At the LDA on r2SCAN+rVV10 geometries level, a free-standing HfO$_{2}$ slab (parent phase: polar orthorhombic Pca21, orientation: (110), cation layers: 8) (polar axis c, with 3 × (O replaced by 2 F) on each face per 36 Å² cell) (remark: not checked against measurements; it may have no barrier to the lower form; only metastable) shows a surface energy γ (mean of both faces, relative to the crystal and free HF and H2O at 0 K) of -1.0 J/m², a relative energy ΔE with the bulk m-phase (P21/c) and isolated HF and H$_{2}$O at 0 K as reference states of -230.6 meV per cation, a reaction energy relative to the bare film per O replaced by 2 F, consuming HF and releasing H$_{2}$O (negative if favorable) of -2.166 eV and a magnitude of the vacuum potential step across the slab of 0.00 eV.